vacancy-compensated Y-doped Hf$_{0.5}$Zr$_{0.5}$O$_{2}$ (monoclinic, P21/c) with 18.8% Y on cation sites and 4.69% vacancies on O sites, unstressed, disorder represented by a single Hf$_{13}$Zr$_{13}$Y$_{6}$O$_{61}$ quasirandom cell by PBEsol (remark: not checked against measurements; the polar phase is strongly distorted; a more distorted form of the stress-free polar phase is lower) -> energy relative to the polar orthorhombic Pca2_1 phase -25.1 meV per formula unit
HfO$_{2}$:Gd,Si (P21/c monoclinic), Gd on 6.25% and Si on 3.12% of cation sites, compensating vacancies on 1.56% of O sites, unstressed, disorder represented by a single Hf$_{29}$Gd$_{2}$SiO$_{63}$ quasirandom cell by HSE06 on r2SCAN+rVV10 geometries (remark: not checked against measurements) -> energy relative to the polar orthorhombic Pca2_1 phase -56.9 meV per formula unit
aluminum and tantalum co-doped HfO$_{2}$, monoclinic P21/c polymorph, 3.12% and 3.12% of cation sites respectively, unstressed, disorder represented by a single Hf$_{30}$AlTaO$_{64}$ quasirandom cell by r2SCAN+rVV10 (remark: not checked against measurements) -> energy relative to the polar orthorhombic Pca2_1 phase -47.7 meV per formula unit
tetragonal (P42/nmc) Hf0.5Zr0.5O2 with Ta on 3.12% of the cation sites and N on 1.56% of the anion sites, stress-free, one quasi-random Zr16Hf15TaO63N cell by HSE06 on r2SCAN+rVV10 geometries (remark: the same calculation in r2SCAN+rVV10 missed its lab check) -> energy relative to the polar orthorhombic Pca2_1 phase 53.7 meV per formula unit
Sr-doped, O-deficient tetragonal HfO$_{2}$ (P42/nmc) with Sr on 6.25% of cation sites and compensating vacancies on 3.12% of O sites, unstressed, disorder represented by a single Hf$_{30}$Sr$_{2}$O$_{62}$ quasirandom cell by r2SCAN (remark: the same calculation in r2SCAN+rVV10 missed its lab check; the tetragonal cell is distorted, and is tetragonal only on average) -> energy relative to the polar orthorhombic Pca2_1 phase -12.2 meV per formula unit
P21/c monoclinic phase of HfO$_{2}$ with Zr dopants occupying 75% of cation sites, unstressed, disorder represented by a single Zr$_{24}$Hf$_{8}$O$_{64}$ quasirandom cell by r2SCAN (remark: not checked against measurements) -> energy relative to the polar orthorhombic Pca2_1 phase -53.0 meV per formula unit
monoclinic Al:HfO$_{2}$ (space group P21/c) with 12.5% Al on the cation sublattice, 3.12% compensating vacancies on the O sublattice and sequential dopant filling of adjacent cation layers perpendicular to the polar phase's c axis, no applied stress or strain, modeled with a Hf$_{28}$Al$_{4}$O$_{62}$ cell by HSE06 on r2SCAN+rVV10 geometries (remark: not checked against measurements) -> energy relative to the polar orthorhombic Pca2_1 phase -49.8 meV per formula unit
monoclinic (P21/c) ZrO2 with B on 12.5% of the cation sites and compensating vacancies on 3.12% of the O sites, stress-free, one quasi-random Zr28B4O62 cell by r2SCAN+rVV10 (remark: not checked against measurements; the polar phase is strongly distorted) -> energy relative to the polar orthorhombic Pca2_1 phase -43.8 meV per formula unit